{"compound": "Nb4VRu", "space_group": "P4/mmm", "system": "Pt substituting for Ru, 1 in 4", "method": "PET-MAD-S 1.6 (machine-learned potential)", "substitution energy [eV]": -0.29}
{"compound": "CuHg₂InS₄", "space_group": "No. 31", "system": "Ge_In, 1 out of 4", "method": "optB86b-vdW", "remark": "doubtful: it includes the strain energy of another functional's geometry", "substitution energy [eV]": 1.35}